Simulation summary

| Crystal | Symmetry | System | Theory | Remark | Result |
|---|---|---|---|---|---|
| RhCo2Ni9 | P4/mmm | - | MACE-MPA-0 (machine-learned potential) | without LO-TO splitting | highest Γ-point phonon frequency 255 cm^-1 |
| PdNi2Sn | P4/mmm | - | r2SCAN meta-GGA | - | C13 142.7 GPa; C33 237.9 GPa; C44 99.10 GPa; Poisson's ratio (Voigt–Reuss–Hill average) 0.315; polycrystalline longitudinal elastic wave velocity v_l 5.215 km/s; aggregate shear-wave velocity V_S 2.712 km/s |
| monoclinic C4GeSi4Sn | Cm | (010) plane strained biaxially by -2.4% | r2SCAN meta-GGA | - | V/N 12.7 A^3/atom |
| tetragonal Ba3CaS4 | P4/mmm | - | GGA-PBEsol | - | modulus of rigidity (Hill average) 27.54 GPa; E_VRH 69.46 GPa; C11 82.94 GPa; C12 44.01 GPa; C13 18.29 GPa |
| orthorhombic Ga2Ru | Fddd | (001) plane strained biaxially by +1% | GGA-PBEsol | - | calculated lowest direct band-gap energy E_dir 1.023 eV |
| Pb4SSe2Te | P4mm | - | DFT-LDA | - | E_f -0.53 eV per atom |
| hexagonal NaTe | P6_3/mmc | pressure: 0.5 GPa | GGA-PBEsol | - | V/N 30.9 A^3/atom |
| trigonal BiClH2I3Sc | P3m1 | - | r²SCAN+D3(BJ) | - | effective mass of electrons 0.89 m_e |